DFT results

According to PBEsol, Mg3CdZn2O6 (space group P3m1) (remark: doubtful: the cell and its end members may not have kept one structure) has a formation energy referenced to the P-3m1 phases of Mg2ZnO3 and Cd2ZnO3 of 15.55 meV per atom. According to r2SCAN+D4, the magnesium cadmium zinc oxide MgCdZnO3 (space group P3m1) (remark: doubtful: it includes the strain energy of another functional's geometry) has a formation energy referenced to the P-3m1 phases of Mg2ZnO3 and Cd2ZnO3 of 26.68 meV per atom. According to PBEsol, the magnesium cadmium zinc oxide MgCd3Zn2O6 (space group P3m1) (remark: doubtful: the cell and its end members may not have kept one structure) has a formation energy referenced to the P-3m1 phases of Mg2ZnO3 and Cd2ZnO3 of 15.64 meV per atom.